First-principles data

We ran r2SCAN-D4//ωB97X-D3(BJ) on gaseous MoBr5⁻ (triplet, anion of: molybdenum pentabromide) (remark: the singlet is spin-contaminated, so the true gap is probably about twice this) and found that its ΔE$_{elec}$(singlet − triplet) is 0.38 eV.

We ran ωB97M-V//ωB97X-D3(BJ) on gaseous PtCl2(CO)2 (name: dicarbonyldichloroplatinum) and found that its contribution of carbon 2p atomic orbitals to the molecular orbital holding the excess electron in the relaxed anion is 30 %, its contribution of platinum 5d atomic orbitals to the molecular orbital holding the excess electron in the relaxed anion is 21 %, its contribution of chlorine 3p atomic orbitals to the molecular orbital holding the excess electron in the relaxed anion is 18 %, its contribution of oxygen 2p atomic orbitals to the molecular orbital holding the excess electron in the relaxed anion is 16 %, its contribution of carbon 2s atomic orbitals to the molecular orbital holding the excess electron in the relaxed anion is 9 % and its √⟨r²⟩ of the excess-electron orbital at the anion's equilibrium structure is 2.2 Å.

We ran scalar-relativistic r2SCAN on the Si–La pair (neutral atoms, isolated) (lowest of the calculated electronic states) and found that its energy gap between the two lowest electronic configurations found at 0.7 Å is 0.36 eV, its energy gap between the two lowest electronic configurations found at 0.8 Å is 0.43 eV, its energy gap between the two lowest electronic configurations found at 0.9 Å is 0.55 eV, its energy gap between the two lowest electronic configurations found at 1 Å is 0.38 eV, its energy gap between the two lowest electronic configurations found at 1.3 Å is 0.54 eV and its energy gap between the two lowest electronic configurations found at 1.4 Å is 0.07 eV.

When an O atom (bonded to 3 In; 3.28 Å from the defect) at an O vacancy holding two H (charge +2; as one H on metal and a hydroxyl; the missing O was bonded to 2 In, 1 Ga and 1 Zn; nearest metals Zn at 1.9 Å, In at 2.2 Å, Ga at 2.4 Å, In at 2.6 Å and Zn at 3.2 Å) in amorphous In-Ga-Zn oxide (In:Ga:Zn = 2:1:2) is calculated with HSE06 on r2SCAN geometries (remark: such values missed their lab check; a learned potential made the glass), the ¹⁷O quadrupolar coupling constant C_Q is 5.35 MHz.

When cubic PdAl (201) (P2$_{1}$3) (outer planes as cut: Pd/Pd/Pd/Al at depths of 0.0/0.4/0.6/0.8 Å) is calculated with optB88-vdW//rev-vdW-DF2 (remark: not checked against measurements), the surface energy γ (at mid-range chemical potentials) is 1.9 J/m^2.

When the gas-phase ion-pair formation e⁻ + TiCpH → TiH⁺ + Cp⁻ + e⁻ is calculated with PBE0-D3(BJ)//ωB97X-D3(BJ) (remark: not checked against measurements), the thermochemical onset at 0 K is 9.23 eV.

We ran HSE06-D3(BJ)//r2SCAN+rVV10 on the reaction O-[C3H9Si]* + MoO2Cl2 → O-MoO2Cl* + [C3H9Si]Cl at a full inhibitor layer of (dimethylamino)trimethylsilane (bound by SiMe3(NMe2) + H* → SiC3H9* + C2H7N; 2.8 per nm²), less one molecule per cell, on amorphous SiO2 with 4.1 OH per nm² (1.45 nm² cell) (remark: not checked against measurements; one patch of a glass that a learned potential made; the slab has a lower form) and found that its transition-state energy relative to the separated reactants is 0.96 eV, its surface reaction barrier starting from the adsorbed state is 1.53 eV, its reaction energy from the separated reactants to the adsorbed products is -0.45 eV and its E(separated products) − E(separated reactants) is 0.23 eV.

We ran r2SCAN meta-GGA on Ga-substituted Si$_{3}$Ge (P-4m2, 1.04% of Si atoms replaced, dopant density 3.8×10²⁰ cm⁻³) (ordered alloy, periodic array of neutral dopants, site beside 2 Si and 2 Ge, at the undoped r2SCAN lattice, site symmetry mm2, no spin-orbit coupling) (remark: the same calculation in HSE06 missed its lab check; another form is close in energy, and other methods may prefer it) and found that its optical mass for E ∥ c in the rigid-band model of the undoped crystal at matched hole density is 0.322 m₀ and its optical mass m*$_{opt}$ normal to c (undoped host, rigid bands, same hole concentration) is 0.325 m₀.

We ran RPBE-D3(0) on r2SCAN+rVV10 geometries on one H2 molecule on free-standing monolayer h-BN with a single N vacancy (the relaxed defect's two sides differ, and one is called the upper, dissociated and chemisorbed) (remark: one such state, which may not be the lowest) and found that its M$_{tot}$ (spin) is 1 μB.

When a Ti vacancy in a stack of monoclinic ZrO2(010) between TiN(001) electrodes with 5.5 more O per nm² (in the interfacial atomic layer of the electrode at interface 1, 5 N and 1 O nearest neighbours, areal density 9.2×10¹³ cm⁻²) is calculated with LAK (remark: one site in one model; not checked against measurements), the formation energy at the electrode's Fermi level (against hcp Ti) is 3.77 eV.

We ran r2SCAN+rVV10 on one Ru atom on suspended single-layer 1H-MoS$_{2}$ with a vacancy cluster of one Mo plus its six nearest-neighbour S atoms (in its most strongly bound position) and found that its vertical distance from the sheet midplane is 0.29 Å, its Q$_{B}$(Ru) is -0.12 e, its local magnetic moment on the Ru atom from Hirshfeld partitioning is 1.04 μB, its total spin moment of the cell is 0 μB, its minimum Ru–S separation is 2.26 Å and its minimum Ru–Mo separation is 2.62 Å.

When Os vacancy in Os2Al3 (I4/mmm) is calculated with RPBE + transition-state theory with r2SCAN vibrations (remark: the same calculation in r2SCAN missed its lab check on diffusion in compounds; a lower path may exist; uses lower magnetic states in which it wasn't relaxed), the log10 of the defect diffusivity in the basal plane in cm²/s at 300 °C is -22.7.